Calculated properties

orthorhombic BaAlGeN<sub>3</sub> (Pmn2<sub>1</sub>) by HSE06 hybrid DFT → formation energy from the elements -0.8 eV/atom